Calculated properties

* titanium trialuminide (TiAl<sub>3</sub>) [I4/mmm], Cu<sub>Al</sub> defect, lowest-energy inequivalent site, rich limits bounded by the elemental phases or spontaneous vacancy formation, competing compounds not considered: optB86b-vdW on r2SCAN geometries (remark: not checked against measurements) solution energy of Cu under Ti-rich conditions, relative to bulk Cu 0.18 eV, solution energy of Cu under Al-rich conditions, relative to bulk Cu 0.72 eV
* organosilicate glass (SiCOH) with two methyl groups to three Si (modelled as Si27C18O45H54), one HF molecule, at one cell's lowest site, centred 2.12 Å from the nearest atom of the undisturbed glass, closest contact H to O 1.59 Å: rev-vdW-DF2 on r2SCAN+rVV10 geometries (remark: not checked against measurements; the glass is a bond-switching model) dissolution energy (referenced to the free gas, negative if favorable) -0.45 eV